Compound  Symmetry  System  Functional  Remark  Result
H/Si(100)-(2×1) at 1 ML coverage (one H on each dimerized Si)  -  band of the rock of CH3 bonded to Al (the higher in wavenumber of 2 such; one mode per cell) at the reacting site after the step Si-H* + AlMe3 → Si-AlMe2* + CH4, simulation cell of 1.2 nm²  rev-vdW-DF2  the product may have lower forms  ν̃_harm 716 cm^-1
α-cristobalite SiO2(101) with 4.9 single silanols per nm²  -  band of the O-H stretch of OH bonded to Hf (the higher in wavenumber of 2 such; one mode per cell) at the reacting site after the step Hf-O-H* + SiH(NMe2)3 → Hf-O-SiH(NMe2)2* + HNMe2 (earlier: HfCl4 binds at O-H and loses Cl as HCl, then H2O replaces the grafted group's Cl with OH, releasing HCl (three times)), 1.6 nm² cell  GGA-PBEsol  such values missed their lab check in r2SCAN+rVV10; the product may have lower forms  ν̃_harm 3787 cm^-1
β-Si$_3$N$_4$(10$\bar{1}$0) with 4.5 NH$_2$/nm² and 4.5 NH/nm²  -  band of the Si-N stretch of NH2 bonded to Si (2 modes per cell) at the reacting site after the step N-H* + HfCl4 → N-HfCl3* + HCl, simulation cell of 1.3 nm²  r2SCAN+rVV10  such values missed their lab check in r2SCAN+rVV10; the product may have lower forms  mean harmonic wavenumber weighted by IR intensity 804 cm^-1; harmonic wavenumber with deuterium substituted for hydrogen 773 cm^-1
hydroxylated α-Al2O3(0001), with 15.3 bridging OH per nm²  -  band of the twist of CH2 bonded to two C (one mode per cell) at the reacting site after the step O-H* + Si(nPr)Cl3 → O-Si(nPr)Cl2* + HCl, 1.4 nm² cell  rev-vdW-DF2  such values missed their lab check in r2SCAN+rVV10; the product may have lower forms  ν̃_harm 1285 cm^-1
otherwise clean GaN(10-10)  -  band of the bend of GaH bonded to three N (mixed with the antisymmetric Ga-N stretch of NH bonded to three Ga; skeletal bend at NH bonded to three Ga; one mode per cell) at the reacting site before the step H* + H* → H2(g) (at two bonded surface atoms (Ga-H and N-H)), simulation cell of 1.3 nm²  r2SCAN+rVV10  -  ν̃_harm 643 cm^-1
monoclinic HfO$_2$  P2$_1$/c, #14  complex of a substitutional Si impurity at the Hf site and a substitutional Si impurity at the Hf site, charge +1, C1 symmetry, local vibrational mode: the 2nd highest of 2, mainly a stretch of O-Si  PBEsol at r2SCAN's lattice  its lab check passed, but had no case like this  harmonic wavenumber for a supercell of 96 lattice sites with single-k-point sampling 837 cm^-1
bare Ru(0001)  -  band of the O-C stretch of CH bonded to two C and O (mixed with the C-C stretch of CH3 bonded to C; rock of CH3 bonded to C; one mode per cell) at the reacting site after the step AlMe2(OiPr) → AlMe(OiPr)* + Me*, 1.0 nm² cell  r2SCAN+rVV10  such values missed their lab check in r2SCAN+rVV10; the product may have lower forms  ν̃_harm 953 cm^-1; harmonic wavenumber with deuterium substituted for hydrogen 824 cm^-1
a-InGaZnO$_4$ (6.9 OH/nm²)  -  band of the Si-Cl stretch of Cl bonded to Si (mixed with the Si-Si stretch of Si bonded to three Cl and Si; the higher in wavenumber of 2 such; one mode per cell) at the reacting site after the step O-Si(SiCl3)Cl2* + H2O → O-Si(SiCl3)Cl(OH)* + HCl (earlier: Si2Cl6 binds at O-H and loses Cl as HCl; SiCl3 = trichlorosilyl), simulation cell of 1.2 nm²  GGA-PBEsol  such values missed their lab check in r2SCAN+rVV10; one small patch, and a learned potential made the glass; another conformer than in r2SCAN+rVV10; the product may have lower forms  ν̃_harm 590 cm^-1
clean (111) surface of iridium  -  band of the skeletal bend at CH bonded to two C and Ir (mixed with the C-C stretch of CH3 bonded to C; the lower in wavenumber of 2 such; one mode per cell) at the reacting site after the step Pt(MeCp)Me3 → Pt(MeCp)Me2* + Me*, simulation cell of 1.0 nm²  GGA-PBEsol  such values missed their lab check in r2SCAN+rVV10; other bonds also changed, which the equation doesn't show; the product may have lower forms  ν̃_harm 610 cm^-1
bare Rh(111)  -  band of the antisymmetric B-F stretch of F bonded to B (one mode per cell) at the reacting site before the step F* + BF2* → BF3 (earlier: BF3 dissociates at its bond to F), 1.0 nm² cell  r2SCAN+rVV10  such values missed their lab check in r2SCAN+rVV10  ν̃_harm 1183 cm^-1
α-quartz GeO$_2$  P3$_1$21, #152  substitutional P impurity at the Ge site, charge +1, C2 symmetry, local vibrational mode: the 8th highest of 9, in a phonon gap  r2SCAN meta-GGA  its lab check passed, but had no case like this  ν$_{harm}$ 405 cm^-1
fluorite CaF$_2$  -  complex of H in an interstitial position and a substitutional Y impurity at the Ca site, charge 0, C4v symmetry, local vibrational mode: the highest of 3, mainly a stretch of Y-H  PBEsol at r2SCAN's lattice  -  ν$_{harm}$ 1029 cm^-1
clean (110) surface of molybdenum  -  band of the bend of SiH bonded to three Mo (the higher in wavenumber of 2 such; one mode per cell) at the reacting site before the step SiH3* → SiH2* + H* (earlier: SiH4 dissociates at its bond to H), simulation cell of 1.1 nm²  rev-vdW-DF2  such values missed their lab check in r2SCAN+rVV10  ν̃_harm 618 cm^-1
periclase (MgO)  -  substitutional N impurity at the O site, charge +4, Cs symmetry, local vibrational mode: the 2nd highest of 4, an asymmetric O-N-O stretch  RPBE at r2SCAN's lattice  its lab check passed, but had no case like this  ν$_{harm}$ 807 cm^-1
clean (111) surface of aluminum  -  band of the rock of CH3 bonded to Si (the highest in wavenumber of 3 such; 3 modes per cell) at the reacting site after the step SiMe3(NMe2) → SiMe3* + NMe2*, simulation cell of 1.1 nm²  r2SCAN+rVV10  such values missed their lab check in r2SCAN+rVV10; the product may have lower forms  mean harmonic wavenumber weighted by IR intensity 824 cm^-1; harmonic wavenumber with deuterium substituted for hydrogen 675 cm^-1
hexagonal La$_2$O$_3$  -  complex of a substitutional Ge impurity at the La site and a substitutional Al impurity at the La site, charge -1, C1 but nearly Cs symmetry, local vibrational mode: the highest of 4, mainly a stretch of O-Al  RPBE at r2SCAN's lattice  its lab check passed, but had no case like this  ν$_{harm}$ 694 cm^-1